When a vanadium-for-Ta substitution in hexagonal TaWS4 in No. 187 (1 out of 4) is calculated with PET-OMat-S (machine-learned potential) (remark: doubtful: it includes the strain energy of another functional's geometry), the substitution energy is 0.51 eV. When a neutral C vacancy (next to 3 Hf and 1 Si) in HfSiC2 in R3m (28-atom cell, from the pure elements) is calculated with RPBE (remark: doubtful: it includes the strain energy of another functional's geometry), the defect formation energy is 1.21 eV. We ran r²SCAN on a (100) thin film of K5Ba2Sb3 (~9 Å thick, indexed on the ordered crystal's axes, outermost K replaced by Na) and found that its ionization potential is 2.66 eV. When cubic ordered IrAl0.25Ga0.75 in No. 229 is calculated with r²SCAN+rVV10, the volume is 13.7 Å³ per atom.